Computed values

## 4H-carborundum, P–C defect pair (P(Si)–C(i)), ground-state configuration in each charge state
r²SCAN results
remark: not checked against measurements
P_min (q = 0), lowest principal value of the elastic dipole tensor Pij (P > 0 for expansion): 1.9 eV
intermediate principal elastic dipole component, charge 0 (sign convention: positive = expansive): 4.8 eV
maximum eigenvalue of the elastic dipole tensor Pij for q = 0 (positive = expansive): 35.6 eV